{"compound": "tetragonal MgCdZn2Te4", "space_group": "I-4, tetragonal", "method": "HSE06 hybrid DFT", "calculated band gap [eV]": 2.32}
{"compound": "sarcopside-type Ni3(PO4)2", "system": "neutral V_O, O-rich growth conditions", "method": "r²SCAN+U", "defect formation energy [eV]": 4.87}
{"compound": "orthorhombic In2S3", "space_group": "Pbcn, orthorhombic", "method": "r²SCAN+rVV10", "density [g/cm³]": 5.06, "energy above competing phases [meV/atom]": 29, "cohesive energy [eV/atom]": 3.63, "measured": "In2S3 (I41/amd): cohesive energy 3.45 eV per atom (heats of formation); In2S3 (β, I41/amd): density 4.61 g/cm³"}
{"compound": "TiGeO4", "space_group": "Cmcm", "method": "HSE06 hybrid DFT", "calculated least direct gap [eV]": 3.36, "calculated band gap with spin-orbit coupling [eV]": 3.11}
{"compound": "cubic Li3FeO4", "space_group": "I-43m, cubic", "method": "r²SCAN+U", "bulk modulus [GPa]": 97}
{"compound": "hexagonal TmAl2Ge2", "space_group": "P63/mmc, hexagonal", "system": "(10-12) surface plane", "method": "r2SCAN meta-GGA", "work function [eV]": 4.34}
{"compound": "orthorhombic La2Th", "space_group": "Immm, orthorhombic", "method": "r²SCAN+rVV10", "density [g/cm³]": 8.37, "energy above competing phases [meV/atom]": 50, "cohesive energy [eV/atom]": 4.89, "states at Fermi level [per eV per atom]": 1.72}
{"compound": "trigonal Ti12N", "space_group": "P-31m, trigonal", "method": "r2SCAN meta-GGA", "net moment [μB/atom]": 0.00}